Calculated properties

Calculations on a freestanding (111)-oriented monoclinic ZrO2 (P21/c) thin film with a thickness of 6 cation layers (bare, 1 Ge substituting Zr per 49 Å² of cell area, dopants in the first cation layer at the surface) with r2SCAN+rVV10 (remark: not checked against measurements; includes a lasting rearrangement of the host) yield a solution energy (rutile GeO2 consumed, monoclinic ZrO2 formed) of 0.392 eV per Ge and a doping-induced change in the vacuum level difference (dopant-side surface minus opposite surface) of 0.40 eV.